Calculated properties

VNi2Si3 (space group #160) | BEEF-vdW | computed Eg: 0.00 eV
Ag2CdGeTe3S (space group #1), 50% unlike-species pairs, P1 ordering | r2SCAN | average volume per atom: 29.6 Å3/atom
MgPb3S3Se (space group #160), +3% isotropic strain within the (0001) plane | BLYP | computed Eg (direct): 0.876 eV
Sr2Cu2ZrSe5 (space group C2/m), +3% uniaxial strain along [010] | r2SCAN | d_max from Cu to its first coordination shell: 2.456 Å | strain averaged over the two transverse directions: -0.764 %
ZrIr2Si (space group #63), -1.5% isotropic strain within the (010) plane | PET-OMat-S (machine-learned potential) | strain energy per atom: 8.822 meV atom⁻¹ | average of the two in-plane principal stresses (tension taken as positive): -6.176 GPa
AuAgPd2In2 (space group #156) | r2SCAN | cell parameter a: 4.603 Å | unit-cell parameter c: 5.728 Å | mass per unit volume: 11.81 g cm⁻³ | average nearest-neighbor distance ⟨dNN⟩: 2.794 Å | shortest Pd–neighbor distance in the first coordination shell: 2.752 Å | d_max from Pd to its first coordination shell: 3.391 Å
MoVS2Se2 (space group #187) | SCAN (remark: doubtful: it includes the strain energy of another functional's geometry) | ΔHf: -0.85 eV atom⁻¹
Cu2CoCl4 (space group #121) | PBEsol | effective mass of electrons: 5.71 m_e
ScNi7O12 (space group #204) | PBEsol (remark: doubtful) | average volume per atom: 8.7 Å3/atom
HfZrTiS3Se3 (space group #8) | r²SCAN+D3(BJ) | median ħω of optical transitions: 2.812 eV
Sn6H16O4P2 (space group P-1), +1.5% biaxial strain in the (100) plane, other dimensions held | HSE06+D3 | average nearest-neighbor distance ⟨dNN⟩: 1.557 Å | shortest Sn–neighbor distance in the first coordination shell: 1.698 Å | d_max from Sn to its first coordination shell: 1.714 Å
CaLaPTe (space group R3m) | r2SCAN | average volume per atom: 30.1 Å3/atom